DFT results

amorphous In-Ga-Zn-O (In:Ga:Zn = 2:1:3), Zn atom (bonded to 5 O; 3.04 Å from the defect) at interstitial H (charge +1; as a hydroxyl; nearest metals Zn at 2.5 Å, In at 2.7 Å, In at 2.7 Å, In at 2.7 Å and Zn at 2.9 Å) / DFT (r2SCAN) (remark: such values missed their lab check; a learned potential made the glass; includes a lasting rearrangement of the glass) / quadrupole coupling C_Q of ⁶⁷Zn: 19.1 MHz / field-gradient asymmetry η: 0.25